Q: What does r²SCAN molecular dynamics give for the recoil ejection of F from the surface of H-terminated Si(100)-(2×1) (one H per dimer atom) after addition of 1.7 HF per nm² (primary knock-on atom F, 0.13 Å deeper than the outermost atom, 1 F–Si bond to the slab, directed along the normal toward vacuum, 1.18 nm² cell, 0 K) (remark: not checked against measurements)?
A: The estimated final outward KE of ejected F following a recoil of 7.781 eV is 0.14 eV and the estimated final outward KE of ejected F following a recoil of 9.093 eV is 1.85 eV.